Crystal	Space group	Theory	Electron effective mass [m₀]
LiCuZrSe3 (lithium copper zirconium selenide)	P21/m, no. 11	DFT-r2SCAN	0.53